DFT results

compound  symmetry  case  theory  remark  result
cubic PtAl2  No. 225  freestanding 2.92-nm-thick (110)-oriented thin film, 14 atomic layers  PBEsol on rescaled r2SCAN geometries  -  density of states at the Fermi level 0.397 states/(eV atom)
Si dangling bond (backed by two O and one Si) with added Br near the interface of SiO2 on Si(110)  -  1.4 Å into the amorphous SiO2 from interface 1  r2SCAN  one site in one model; shallow levels aren't counted; a lower structure may be missing  single stable charge state over the full range of EF in the Si gap 0.00 e
Si2N2O (amorphous, surface groups per nm²: 1.7 NH2, 3.4 OH, 3.4 NH)  -  etch step (*O)Si(OH)3 + H2O(g) + H2O(g) → *OH + H2O(g) + Si(OH)4(g) (H2O breaking the last Si-O back bond, with a second H2O as the proton's relay; once the site has reacted with 2 H2O), at the Si that starts bonded to O at 1.62, O at 1.63, O at 1.63 and O at 1.68 Å, whose 1.68 Å bond breaks, 1.18 nm² cell  r2SCAN+rVV10  one patch of a glass that a learned potential made; one site of one small amorphous model; the surface is metastable, as it has a lower form  ZPE contribution to E_coads of both molecules before reaction 0.20 eV
RhAl  Pm-3m  in tension along [100], other stresses relaxed  r2SCAN  -  minimum eigenvalue of the acoustic tensor at 20% tensile strain 47.7 GPa; minimum eigenvalue of the acoustic tensor at 25% tensile strain 40.1 GPa